DFT results

pristine Cu(111), dimethylbis(methylcyclopentadienyl)hafnium adsorbed on a full inhibitor layer of butanethiol (bound by BuSH → C4H9S* + ½ H2; 6.1 per nm²), less one molecule per cell,, 1.48 nm² cell by r²SCAN+rVV10 => nearest molecule-to-inhibitor H-H distance 2.23 Å, height of the precursor's Hf relative to the undisturbed layer's topmost non-H atom 2.3 Å, Bader charge of the adsorbate 0.01 e
pristine Mo(110), reaction C2H5S* → C2H4 + SH* at a full inhibitor layer of diethyl disulfide (bound by Et2S2 → 2 C2H5S*; 2.6 per nm²), 1.54 nm² cell by optB88-vdW//r²SCAN+rVV10 (remark: r2SCAN+rVV10 missed its lab check on layers' densities and losses; from a constrained structure, not a true saddle; the saddle may be that of another motion) => activation barrier 1.09 eV
w-CoO(0001) with a bridging OH density of 5.7 × 10¹⁴ cm⁻² (Co native oxide model), reaction HfCl4 → HfCl3* + Cl* at a full inhibitor layer of (dimethylamino)trimethylsilane (bound by SiMe3(NMe2) + H* → SiC3H9* + C2H7N; 2.8 per nm²), 1.40 nm² cell by optB88-vdW//r²SCAN+rVV10 (remark: not checked against measurements; a product has no bond to the surface, and might desorb; a surface atom is drawn up, over an unknown barrier; this method nearly closes the oxide's gap) => E(adsorbed products) − E(separated reactants) -0.37 eV
bare Ru(0001), H2O adsorbed on a full inhibitor layer of 2,2,6,6-tetramethyl-3,5-heptanedione (enol) (bound by Hthd → C11H19O2* + ½ H2; 1.9 per nm²), 1.57 nm² cell by transition-state theory on optB88-vdW//r²SCAN+rVV10 (remark: r2SCAN+rVV10 missed its lab check on layers' densities and losses; the reference surface relaxed to a lower form) => kB T² d ln k_des/dT for molecular desorption at 250 °C 1.13 eV, base-10 logarithm of the rate constant for desorption of the intact molecule in s⁻¹ at 150 °C 3.5, base-10 logarithm of the rate constant for desorption of the intact molecule in s⁻¹ at 250 °C 6.1, base-10 logarithm of the rate constant for desorption of the intact molecule in s⁻¹ at 350 °C 7.8, base-10 logarithm of the rate constant for desorption of the intact molecule in s⁻¹ at 450 °C 9.1